First-principles data

DFT-PBEsol predicts that C1 O8 Si3 [P3m1] has an electron effective mass of 0.61 m₀.
BLYP predicts that Li1 P1 Se4 Zn1 [I-4] (at the lattice parameters of LiZnPS4) has an electron effective mass of 0.71 m₀.
DFT-PBE gives WMo3Se2Te6 [P3m1] an electron effective mass of 0.81 m₀.
DFT-PBE gives CaPbSn2O6 [Amm2] (at 4 GPa) an electron effective mass of 0.52 m₀.